{"formula": "Sc-Co-In compound Sc2CoIn", "sg": "No. 65", "xc": "DFT-PBEsol", "average DOS within approximately ±0.4 eV of the Fermi level [states/eV per atom]": 0.608, "spin polarisation near the Fermi level [%]": 2.08, "maximum site-projected spin moment [μB]": 0.632}
{"formula": "ordered Mg0.8Zn0.2O", "sg": "No. 87", "xc": "DFT-PBEsol", "computed energy gap [eV]": 3.2}
{"formula": "ordered Mg1.5Zn0.5SiO4", "sg": "No. 8", "xc": "hybrid DFT (HSE06)", "computed lowest direct band-gap energy E_dir [eV]": 5.804}
{"formula": "Zr5Cr", "sg": "Cmmm", "xc": "DFT-PBEsol", "remark": "doubtful: it relaxed to a cell whose proportions differ from the given one's by over 8%", "magnetization M [Bohr magnetons per atom]": 0.1}
{"formula": "V-Rh compound V4Rh", "sg": "No. 87", "xc": "SevenNet-l3i5 (machine-learned potential)", "B0 [GPa]": 175}
{"formula": "Ge7C", "sg": "No. 38", "xc": "DFT-PBEsol", "remark": "without LO-TO splitting", "maximum zone-center phonon frequency (no LO-TO splitting) [cm^-1]": 525}
{"formula": "La-Au compound La2Au", "sg": "No. 225", "xc": "hybrid DFT (HSE06)", "average DOS within approximately ±0.2 eV of the Fermi level [states/eV per atom]": 1.214}
{"formula": "Na2GeCl4", "sg": "No. 65", "xc": "DFT-PBEsol", "mean clamped-ion dielectric constant": 3.219, "mean long-wavelength refractive index": 1.794}
{"formula": "calcium palladium bismuth oxide (CaPdBi2O6)", "sg": "No. 146", "xc": "PBEsol+DMFT", "computed energy gap [eV]": 1.9}
{"formula": "ordered Sr0.5Ca0.5RuP", "sg": "No. 74", "xc": "hybrid DFT (HSE06)", "volume [Å^3/atom]": 23}
{"formula": "TaIrCoNi", "sg": "I-4m2", "xc": "MACE-MPA-0 (machine-learned potential)", "remark": "without LO-TO splitting", "maximum zone-center phonon frequency (no LO-TO splitting) [cm^-1]": 190}
{"formula": "lithium yttrium arsenide (Li3YAs2)", "sg": "No. 164", "case": "lattice parameters set to Li3YP2 values", "xc": "hybrid DFT (HSE06)", "computed energy gap [eV]": 0.5}